hexagonal wurtzite Al0.67Sc0.33N(0001) slab between the Ti-terminated (111) surfaces of two TiN electrodes shorted together, 8 cation planes thick, ordered alloy with zigzag chains of the rarer cation, rock-salt TiN strained to fit the film, abrupt single-domain model, with 1 N removed and 1 O added for each outermost cation at its top interface; LDA on r²SCAN+rVV10 geometries (remark: not checked against measurements; the electrode is strained by up to 5.6%; a band edge is near the Fermi level in r2SCAN+rVV10, so carriers may spill into the film; such voltages were far off in lab checks, mostly with the wrong sign); V_bi at D = 0 (top electron barrier minus bottom): -0.51 V
ferroelectric Pca2_1 ZrO2(001) film sandwiched between Ti-terminated TiN(111) electrodes under short-circuit conditions, 8 cation planes thick, rock-salt TiN strained to fit the film, abrupt single-domain model, polarization counted from cubic fluorite, with 1/2 O removed and 1/2 F added for each outermost cation at its top interface; PBEsol on r²SCAN+rVV10 geometries (remark: not checked against measurements; a band edge is near the Fermi level in r2SCAN+rVV10, so carriers may spill into the film; electrons in the film probably pin an interface's barrier; such voltages were far off in lab checks, mostly with the wrong sign); V_bi at D = 0 (top electron barrier minus bottom): 0.13 V